Calculated properties

formula; symmetry; case; theory; remark; result
diamond cubic Si; -; (Sn_Si + Si_i) complex, charge +1, spin 1/2, about Cs symmetry, nucleus: Sn with 5 Si at 2.52 to 2.68 Å, part of the defect, 2.68 Å from the atom with the most spin; PBEsol on HSE06 geometries; this charge is never the stable one; N↑ − N↓ in the atom's Voronoi cell 0.015 electrons
amorphous HfO2 with 6.7 OH per nm²; -; "reaction [C6H6N]* + HfCp2Cl2 → Cl* + [C6H6N]Hf(C5H5)2Cl (HfCp2Cl2 = dichlorobis(cyclopentadienyl)hafnium) at a full inhibitor layer of aniline (bound by aniline + OH* → C6H6N* + H2O; 4.2 per nm²), 1.19 nm² cell, gas at 10 Pa"; transition-state theory on optB88-vdW//r2SCAN+rVV10; "not checked against measurements; one patch of a glass that a learned potential made; with estimated vibrations"; "log10(net TOF / s⁻¹) at 150 °C, without competing reactions -15.9; log10(net TOF / s⁻¹) at 250 °C, without competing reactions -12.9; log10(net TOF / s⁻¹) at 350 °C, without competing reactions -10.9"
Mo/Mo(1 ML)/Ru(0001) with the overlayer pseudomorphic, single adatom; -; -; PBEsol; "not checked against measurements; the added element's arrangement is assumed"; lowest-barrier direction's hop activation energy 0.338 eV
hydrogen–rubidium neutral-atom pair in isolation; -; lowest electronic state found, spin-unrestricted; scalar-relativistic r2SCAN; -; "2M_S at R = 1.3 Å 0.00; 2M_S at R = 1.4 Å 0.00; 2M_S at R = 1.5 Å 0.00; 2M_S at R = 1.6 Å 0.00; 2M_S at R = 1.8 Å 0.00; 2M_S at R = 2 Å 0.00"
gaseous TiH⁻; -; triplet, anion of: titanium monohydride; ωB97M-V//ωB97X-D3(BJ); the singlet is spin-contaminated, so the true gap is probably about twice this; electronic energy difference (singlet minus triplet) 0.43 eV
beta-MoGe2; I4/mmm; r2SCAN structure; LAK + Boltzmann transport with a constant mean free path; "the same calculation in r2SCAN missed its lab check; the mean Hall coefficient's sign depends on the scattering that is assumed"; "low-field ordinary Hall constant at 295 K for a field applied along the a direction (positive if hole-like) -20.9 ×10⁻¹⁰ m³/C; normal Hall coefficient at 295 K in a weak magnetic field parallel to c (negative for n-type conduction) 58.9 ×10⁻¹⁰ m³/C; ordinary RH at 295 K (low-field limit, directional average, negative if electron-like) 5.73 ×10⁻¹⁰ m³/C"
surface decomposition of SiH3F* to SiH3* + F* on the Si termination of tetragonal-phase WSi2(112); -; -; r2SCAN+rVV10//rev-vdW-DF2; the same calculation in rev-vdW-DF2 missed its lab check; "forward activation barrier from the adsorbed reactant 0.60 eV; apparent activation barrier, referenced to the gas-phase reactant 0.31 eV"
gaseous Pd(CO)4⁻; -; doublet, in loosely held pieces, anion of: tetracarbonylpalladium; ωB97X-D3(BJ); -; ZPVE 0.746 eV